Compound & Symmetry & System & Theory & Remark & Result \\
\hline
the aqueous oxidation of the Si-Si bond of SiH2(SiH3)-SiH3 (a cluster model of silicon) by H2O2 & - & 3 further explicit waters, etchant at 1 mol/L, multistep oxidation & LC-ωPBE-D3(BJ)/SMD//B3LYP-D4 & this method missed its lab check & Gibbs free energy of activation ΔG‡ at 25 °C for the greatest climb from the reactants or any previously reached minimum 153.9 kJ mol⁻¹; per-bond log10 TST rate (rate in s⁻¹) for 1 M etchant at T = 25 °C -14.2 \\
Hf(NEtMe)4 adsorbed on amorphous SiO2 with 4.1 F per nm² & - & undissociated, 0.69 molecules/nm² & HSE06-D3//r²SCAN+rVV10 & not checked against measurements; one small patch, and a learned potential made the glass; the surface is metastable, as it has a lower form & E$_{slab}$+ads − E$_{slab}$ − E$_{ads}$,free -1.40 eV \\
Mo(110), with half a layer of O in threefold hollows (2×1) & - & surface Mo atom (bonded to 2 O and 10 Mo, and to Cl of the adsorbate; 1.1 Å below the adsorbate-free surface's top heavy atom; one of 2 alike) beside reacted TiCl4 (split into Cl2Ti (on Mo and O) and 2 × Cl (on Mo)), coverage 0.89 per nm² & RPBE ΔSCF on r²SCAN+rVV10 geometries & its lab check passed, but had no case like this; other products may be lower & molybdenum 3d5/2 electron binding energy below the Fermi level after calibration against a single experimental peak 228.25 eV; Mo 3d5/2 relative binding energy (substrate line set to zero) 0.35 eV \\
8-formula-unit anatase TiO$_2$ supercell with 2 Ge substituted for Ti & - & one SQS supercell, lattice and ions fully relaxed & r²SCAN+rVV10 & this method missed its lab check; these methods wrongly put other TiO2 phases below rutile & E − E$_{rutile}$ 36.9 meV per formula unit \\
reaction of adsorbed RuOF$_4$ with adsorbed BH$_2$ to form adsorbed RuOF$_3$ and BH$_2$F on Ru(0001) & - & - & harmonic transition-state theory on rev-vdW-DF2 & this method missed its lab check on barriers; a bond is so stretched that an adsorbate may be little more than its pieces & log10 of the site-normalized backward rate constant in s⁻¹ at unit coverages, 300 °C -5.5 \\
reaction Al(CH3CH(CH2)CH3)(N(CH3)2)* → Al(CH3CH(CH2)CH3)* + N(CH3)2* on Al/Sc-terminated Al3Sc(111) & - & - & rev-vdW-DF2 & - & Al–N distance in the transition state, breaking bond 3.12 angstrom; ν‡ (magnitude of the imaginary frequency, fixed slab) 56 cm⁻¹; ZPE(TS) − ZPE(reactant state) -0.04 eV \\
pristine Cu$_2$O(111) & - & Hf atom (in Cl3Hf; bonded to 3 Cl, and to 2 O of the surface) of the adsorbed product of the step HfCl4 → HfCl3* + Cl*, coverage = 0.81/nm2 & r²SCAN on r²SCAN+rVV10 geometries & another termination may be more stable; the surface is metastable, as it has a lower form; the product may have lower forms & ground-state Bader charge of Hf 2.44 e \\
Ni$_3$Si & Pm-3m, no. 221 & 0.2 at% Si above stoichiometry & RPBE + transition-state theory with r²SCAN vibrations & the same calculation in r2SCAN missed its lab check on diffusion in compounds; uses lower magnetic states in which it wasn't relaxed & diffusion activation energy Q of Ni for net transport, not tracer diffusion, at 300 °C 2.02 eV; base-10 logarithm of the net-transport diffusion coefficient of nickel, as distinct from its tracer value, in cm²/s at 100 °C -28.7; base-10 logarithm of the net-transport diffusion coefficient of nickel, as distinct from its tracer value, in cm²/s at 300 °C -19.2; base-10 logarithm of the net-transport diffusion coefficient of nickel, as distinct from its tracer value, in cm²/s at 400 °C -16.6 \\
gas-phase reaction Hf(CH3O)3Cp + Si(OH)(NH2)3 → Hf(OSi(NH2)3)(CH3O)3 + CpH & - & second reactant: a molecular model of a silanol on nitride; surface modeled: silicon nitride & ωB97X-D3(BJ) & another of the model's groups binds in the highest saddle, which may lie too low & entropy change from separated reactants to the transition state on the singlet potential energy surface at 298 K and 1 bar -218.5 J/(mol K); zero-point vibrational energy contribution to the enthalpy of activation from separated reactants along the singlet path -7.8 kJ mol⁻¹ \\
L12 TiIr$_3$ & Pm-3m, no. 221 & geometry optimized at the r²SCAN level & r²SCAN & - & product of bulk resistivity and electron mean free path, ρ₀λ, for constant mean free path 8.04 ×10⁻¹⁶ Ω m² \\
a-Ga-Zn-O (cation ratio Ga:Zn = 2:1) & - & Ga atom (bonded to 4 O and 1 H; to 4 O without the defect; 1.78 Å from the defect) at an O vacancy holding two H (charge +2; as one H on metal and a hydroxyl; the missing O was bonded to 3 Ga; nearest metals Ga at 1.6 Å, Ga at 2.0 Å, Ga at 2.7 Å, Ga at 3.4 Å and Ga at 3.4 Å) & r²SCAN & such values missed their lab check; a learned potential made the glass; includes a lasting rearrangement of the glass & nuclear quadrupole coupling constant C_Q of ⁷¹Ga 23.5 MHz; η$_Q$ 0.45 \\
isolated system of one neutral argon atom and one neutral ruthenium atom & - & lowest-lying state found, unrestricted orbitals & scalar-relativistic r²SCAN & - & ⟨S**2⟩ at r = 1.2 Å 2.01; ⟨S**2⟩ at r = 1.3 Å 2.01; ⟨S**2⟩ at r = 1.4 Å 2.01; ⟨S**2⟩ at r = 1.5 Å 2.01; ⟨S**2⟩ at r = 1.6 Å 2.01; ⟨S**2⟩ at r = 1.8 Å 2.01 \\
gaseous ZnCl(OH) & - & name: chloro(hydroxo)zinc & ωB97M-V//ωB97X-D3(BJ) & - & O 2p character of the orbital vacated on vertical ionization 76 %; Cl 3p character of the orbital vacated on vertical ionization 19 %; root-mean-square orbital radius r$_{rms}$ of the electron removed by vertical ionization 1.8 angstrom \\
a-In-Ga-O (cation ratio In:Ga = 3:1) & - & In atom (bonded to 6 O at 2.10 to 2.24 Å), no defects, quench #3 & r²SCAN with semicore states & such values missed their lab check, which had only other elements; a learned potential made the glass; the sign means little, as η is near 1 & indium-115 quadrupolar coupling C_Q -137 MHz \\
alpha-Al$_2$O$_3$ & R-3c, no. 167 & zirconium on the aluminum site (ZrAl), net charge -1, spin quantum number 1, approx. C3 local symmetry & DD-PBE0 on HSE06 geometries & - & total spin-up minus spin-down population of the Al atoms 0.10 electrons; total spin-up minus spin-down population of the O atoms 0.56 electrons; total spin-up minus spin-down population of the Zr atoms 1.34 electrons \\
wurtzite Al$_{0.75}$Sc$_{0.25}$N doped with Mg on 12.5% of cation sites and charge-compensated by vacancies on 4.17% of the N sites & - & relaxed lattice parameters and positions (zero stress), one Al$_{30}$Sc$_{12}$Mg$_6$N$_{46}$ SQS, no configurational averaging & LDA & the same calculation in r2SCAN+rVV10 missed its lab check & thickness-mode electromechanical coupling coefficient kt² 27.2 % \\